According to r2SCAN+rVV10, an unsaturated bond on a Si atom bonded to three C atoms, close to the interface of SiO2 on the polar faces of 4H-SiC, model 3 (0.6 Å into the 4H-SiC from interface 1, the Si face, (0001), of 4H-SiC against SiO2, total charge 0, reaction: Si• + HF → Si-F + H) (remark: one path at one site in one model; the released atom ends up bonded, not free; not checked against measurements) has an energy of the initial state relative to the neutral dangling bond alone and HF in the gas of -0.42 eV, an energy of the transition state relative to the neutral dangling bond alone and HF in the gas of 0.61 eV and an energy of the final state relative to the neutral dangling bond alone and HF in the gas of -3.10 eV.
According to r²SCAN, a Si dangling bond (backed by two Si and one Ge, a model of the Pb1 centre) near the interface of SiO2 on Si0.5Ge0.5(001) strained to Si (1.0 Å into the Si0.5Ge0.5 from interface 1, total charge 0, reaction: Si• + HF → Si-F + H) (remark: one path at one site in one model; the released atom ends up bonded, not free; not checked against measurements) has an energy of the initial state relative to the neutral dangling bond alone and HF in the gas of -0.25 eV and an energy of the final state relative to the neutral dangling bond alone and HF in the gas of -0.07 eV.